Computed values

| Crystal | Space group | Functional | Total magnetic moment per atom [Bohr magnetons per atom] |
|---|---|---|---|
| NaK2Te2I | #194 | r2SCAN+rVV10 | 0.00 |